formula, symmetry, case, functional, remark, mean absolute local magnetic moment [μ_B], maximum magnitude of the on-site magnetic moment [μ_B]
Co2Si, Pnma, "random substitution of cobalt by silicon, 6.2 per 100 lattice sites, i.e. 9% of the Co sublattice, ferromagnetic initialization", r2SCAN on PBEsol geometries, "any ferromagnetism of this host is weak, and may not be real; this functional tends to overestimate metals' moments", 0.36, 1.16